Simulation summary

With LAK + Boltzmann transport with a constant mean free path, we obtain for W2OsB2 in Pnnm (r2SCAN structure, axes c < a < b) (remark: the same calculation in r2SCAN missed its lab check; the mean Hall coefficient's sign depends on the scattering that is assumed) an ordinary weak-field Hall coefficient at 295 K (negative if electron-like) (field along a) of -0.411 ×10⁻¹⁰ m³/C, an ordinary weak-field Hall coefficient at 295 K (negative if electron-like) (field along b) of 0.433 ×10⁻¹⁰ m³/C, an ordinary weak-field Hall coefficient at 295 K (negative if electron-like) (field along c) of 0.200 ×10⁻¹⁰ m³/C and an ordinary weak-field Hall coefficient at 295 K (negative if electron-like) (averaged over directions) of 0.074 ×10⁻¹⁰ m³/C.
With LAK + Boltzmann transport with a constant relaxation time, we obtain for Zr2PdH2 in I4/mmm, No. 139 (r2SCAN-relaxed structure) (remark: the same calculation in r2SCAN missed its lab check on Hall coefficients for a constant mean free path) an ordinary weak-field Hall coefficient at 295 K (negative if electron-like) (field along a) of -0.801 ×10⁻¹⁰ m³/C, an ordinary weak-field Hall coefficient at 295 K (negative if electron-like) (field along c) of 0.369 ×10⁻¹⁰ m³/C and an ordinary weak-field Hall coefficient at 295 K (negative if electron-like) (averaged over directions) of -0.411 ×10⁻¹⁰ m³/C.